{"formula": "wurtzite cadmium selenide", "sg": "P63mc, hexagonal", "xc": "MACE-MPA-0 (machine-learned potential)", "lowest zone-center optical phonon frequency (negative if imaginary) [1/cm]": 34.81}